formula  space group  theory  calculated smallest valence-to-conduction band gap at the same k-point [eV]
C4H3BrN2  P21/c  r²SCAN+D3(BJ)  3.638